SiOCH, modeled as methylated amorphous SiO2 with 2.8 Si-CH3 and 1.4 OH per nm², reaction [C7H5O2]* + Ru(tmm)(CO)3 → [C7H5O2]Ru(tmm)(CO)2* + CO (Ru(tmm)(CO)3 = tricarbonyl(trimethylenemethane)ruthenium) at a full inhibitor layer of benzoic acid (bound by PhCOOH + OH* → C7H5O2* + H2O; 0.7 per nm²), 1.45 nm² cell by rev-vdW-DF2//r2SCAN+rVV10 (remark: not checked against measurements; an unconfirmed saddle; one patch of a glass that a learned potential made; the slab may have a lower form) => transition-state energy (relative to the separated reactants) 1.36 eV, activation barrier (from the adsorbed state) 1.91 eV